Q: What does DFT (PBEsol) give for a (0 1 0)-oriented YbBr<sub>2</sub> surface (Pnnm) (t<sub>film</sub> = 13.5 Å)?
A: The surface energy is 0.28 J/m².

Q: What does r2SCAN meta-GGA give for a (10-10)-oriented Zr<sub>6</sub>Al<sub>2</sub>P surface (P-62m) (t<sub>film</sub> = 6.5 Å)?
A: The surface energy is 2.03 J/m².

Task: estimate the r2SCAN meta-GGA result for a (0 0 1)-oriented Cr<sub>2</sub>Al<sub>3</sub> surface (P4<sub>1</sub>32) (t<sub>film</sub> = 6.5 Å) (remark: doubtful: it includes the strain energy of another functional's geometry).
Answer: surface energy 1.41 J/m²

Task: estimate the DFT-LDA result for the (110) surface of Ti4NO (I41md) (12.3 Å film) (remark: doubtful: it includes the strain energy of another functional's geometry).
Answer: surface energy 3.33 J/m²

Task: estimate the r2SCAN meta-GGA result for the (010) surface of Sr2PtZn (Amm2) (4.4 Å film).
Answer: surface energy 0.56 J/m²

Task: estimate the DFT (PBEsol) result for a (0 0 1)-oriented LaYGe<sub>3</sub> surface (Cmcm) (t<sub>film</sub> = 8.0 Å).
Answer: surface energy 1.00 J/m²

Q: What does PBEsol+SOC give for a (1 1 0)-oriented CrNi<sub>5</sub> surface (P4/mmm) (t<sub>film</sub> = 5.2 Å) (remark: doubtful)?
A: The surface energy is 2.76 J/m².

Task: estimate the r2SCAN+rVV10 result for a (1 1 0)-oriented CsPdCl<sub>3</sub> surface (Ibam) (t<sub>film</sub> = 8.3 Å) (remark: doubtful: it includes the strain energy of another functional's geometry).
Answer: surface energy 0.23 J/m²

Q: What does DFT (PBEsol) give for a (1 1 0)-oriented SrAgO<sub>2</sub> surface (C2/m) (t<sub>film</sub> = 14.3 Å)?
A: The surface energy is 1.34 J/m².

Q: What does DFT (PBEsol) give for a (1 0 0)-oriented MgCo<sub>2</sub>B<sub>2</sub> surface (I4/mmm) (t<sub>film</sub> = 3.4 Å)?
A: The surface energy is 2.65 J/m².

Q: What does LDA (VWN) give for the (110) surface of Rh8Sn (I4/mmm) (11.5 Å film) (remark: doubtful: it includes the strain energy of another functional's geometry)?
A: The surface energy is 2.93 J/m².

Task: estimate the DFT (PBEsol) result for a (0 1 0)-oriented NbVO<sub>5</sub> surface (P2<sub>1</sub>/m) (t<sub>film</sub> = 9.2 Å).
Answer: surface energy 0.71 J/m²

Task: estimate the r2SCAN+SOC result for a (1 1 0)-oriented YRhGe surface (Pnma) (t<sub>film</sub> = 5.4 Å) (remark: doubtful: it includes the strain energy of another functional's geometry).
Answer: surface energy 1.70 J/m²

Q: What does r2SCAN meta-GGA give for the (11-20) surface of VCo2NiSi5 (P3m1) (5.6 Å film) (remark: doubtful: the cells may differ in a second way, such as a distortion that only some of them made, so their differences needn't come from the stated change)?
A: The surface energy is 2.10 J/m².

Q: What does MACE-MPA-0 (machine-learned potential) give for a (10-10)-oriented Pd<sub>5</sub>Ni surface (R32) (t<sub>film</sub> = 4.0 Å)?
A: The surface energy is 1.55 J/m².

Task: estimate the HSE06 hybrid DFT result for a (1 0 1)-oriented NbSn<sub>2</sub> surface (I4/mcm) (t<sub>film</sub> = 8.6 Å) (remark: doubtful: it includes the strain energy of another functional's geometry).
Answer: surface energy 1.06 J/m²